Calculated properties

Compound  System  Functional  Remark  Result
In-Ga-O in the amorphous phase (In:Ga at. ratio 3:1)  Ga atom (bonded to 4 O at 1.78 to 1.90 Å), pristine structure from quench run 4  LAK on r²SCAN geometries  such values missed their lab check; a learned potential made the glass  quadrupole coupling C_Q of ⁷¹Ga -18.7 MHz
Ga-Zn-O in the amorphous phase (Ga:Zn at. ratio 1:2)  Ga atom (bonded to 4 O; 3.02 Å from the defect) at interstitial H (charge -1; as H on metal; nearest metals Zn at 1.6 Å, Zn at 1.7 Å, Zn at 2.9 Å, Ga at 3.0 Å and Zn at 3.2 Å)  LAK on r²SCAN geometries  such values missed their lab check; a learned potential made the glass; usually not the lowest form at this charge  quadrupole coupling C_Q of ⁷¹Ga -23.1 MHz
amorphous InGaZnO4 with a low mass density of 5.24 g cm⁻³  Ga atom (bonded to 4 O; 2.70 Å from the defect) at an O vacancy holding two H (charge 0; as two H on metals; the missing O was bonded to 2 Ga and 2 Zn; nearest metals Ga at 1.8 Å, Zn at 2.1 Å, Ga at 2.7 Å, Zn at 2.7 Å and Zn at 3.6 Å)  DFT-r2SCAN  such values missed their lab check; a learned potential made the glass; includes a lasting rearrangement of the glass  quadrupole coupling C_Q of ⁷¹Ga -14.4 MHz; field-gradient asymmetry η 0.84
In-Ga-O in the amorphous phase (In:Ga at. ratio 1:5)  Ga atom (bonded to 4 O; 3.66 Å from the defect) at an O vacancy holding one H (charge +1; as H on metal; the missing O was bonded to 3 Ga; nearest metals Ga at 1.8 Å, Ga at 2.2 Å, Ga at 2.3 Å, Ga at 2.8 Å and Ga at 3.4 Å)  HSE06 on r²SCAN geometries  such values missed their lab check; a learned potential made the glass  quadrupole coupling C_Q of ⁷¹Ga -15.1 MHz